crystal	symmetry	system	method	surface energy [J/m²]
NiCu2Al2	Cm	(010) face, film 3.5 angstroms in thickness	r2SCAN	1.79